Calculated properties

- amorphous InGaZnO4 with 6.9 OH per nm², F atom (in F4HOW; bonded to W; accepting an H bond from O; one of 4 alike) of the adsorbed product of the step O-WF5* + H2O → O-WF4(OH)* + HF (earlier: WF6 binds at O-H and loses F as HF), coverage 0.86 per nm²: HSE06 ΔSCF on r2SCAN+rVV10 geometries (remark: its lab check passed, but had no case like this; one small patch, and a learned potential made the glass; the surface is metastable, as it has a lower form; the product may have lower forms) F 1s BE (vs. E_vac of the adsorbate-free surface, one-point calibration to experiment) 689.95 eV